We ran PBEsol on RhPtPdSn (space group #47) and found that its average DOS within approximately ±0.4 eV of the Fermi level is 0.769 states/eV per atom.